1. O–Si(IV)–O pathway for silicon migration at the interface between (110) silicon and SiO2 at a strain of +1.1% (model A, around site 8, 129° and 153° Si–O–Si angles): HSE06 hybrid DFT formation energy with the atom's chemical potential taken in crystalline Si 3.67 eV, site energy difference (final site minus initial site) -0.119 eV
2. P migration along the Si³⁺–O–Si⁴⁺ bridge at the Si(001)/SiO2 interface (model B, across site 4, ∠Si–O–Si = 134°) under -1.2% strain: PET-MAD (a learned potential) formation energy with the atom's chemical potential taken in crystalline Si 4.37 eV, site energy difference (final site minus initial site) 0.273 eV